Simulation summary

compound, system, functional, remark, vertical level above valence band of Al0.25Ga0.75N (charge +3 to +2) [eV], relaxation energy after the vertical transition (charge +3 to +2) [eV], vertical level above valence band of Al0.25Ga0.75N (charge +2 to +3) [eV], relaxation energy after the vertical transition (charge +2 to +3) [eV], mass-weighted displacement ΔQ between the charge states (+3/+2) [amu^½ Å]
"Al vacancy near the SiO2/Al0.25Ga0.75N interface, polar faces of Al0.25Ga0.75N", "Al0.25Ga0.75N side of interface 1 (metal face (0001), against SiO2), 5.9 Å deep, coordinated by 4 N", HSE, one site in one model; a metastable level; the defect moves or rebonds away from this site; not converged with the cell's size; an unsure charge correction; this method missed its lab check; includes rebonding, 2.31, 1.18, 0.05, 1.07, 4.1